First-principles data

According to r2SCAN+rVV10, a bilayer of WSSe (S-W-Se from the bottom) on WSSe (Se-W-S from the bottom) in AbA AbA stacking (at +4% biaxial strain, sites lettered from the bottom, anions in capitals) (remark: not checked against measurements) has a ΔE relative to AbA BcB stacking of 81.43 meV per unit cell and a vdW gap d_vdW (atomic plane to atomic plane) of 3.714 Å.
According to HSE06-D3(BJ) on r2SCAN+rVV10 geometries, a bilayer of H-MoSeTe (Se-Mo-Te from the bottom) in AbA CaC stacking (sites lettered from the bottom, anions in capitals) (remark: not checked against measurements; sensitive to the layer spacing, which this method didn't relax) has a ΔE relative to AbA BcB stacking of 14.74 meV per unit cell.